First-principles data

With transition-state theory on rev-vdW-DF2//r2SCAN+rVV10, we obtain for the reaction O-H* + HfCl4 → O-HfCl3* + HCl (first ligand exchange) on chlorinated α-Al₂O₃(0001) with surface densities of 5.1 nm⁻² terminal Cl and 5.1 nm⁻² bridging OH (1.37 nm² supercell) (remark: r2SCAN+rVV10 missed its lab check on barriers) a log10 k for the surface reaction of the adsorbed reactant (k in s⁻¹, 300 °C) of -3.5 and a log10 k for the surface reaction of the adsorbed reactant (k in s⁻¹, 400 °C) of -1.1.